Task: estimate the transition-state theory on r2SCAN+rVV10 (no better than guessing on published processes) result for the initial uptake of bis(ethylcyclopentadienyl)ruthenium after the inhibitor acetic acid (100 Pa; a full layer wherever it stays) on uncovered Co(0001) compared with a SiOCH surrogate, methylated amorphous SiO2 carrying 2.8 Si-bound CH3 and 1.4 OH per nm² (precursor pressure of 10 Pa) (remark: this method missed its lab check on sticking probabilities; first steps on ideal surfaces, not a film's selectivity; one patch of a glass that a learned potential made; the slab may have a lower form; this approach missed its lab check on selectivity).
Answer: log10(R_Co(0001)/R_SiOCH) for uptake at 150 °C 6.9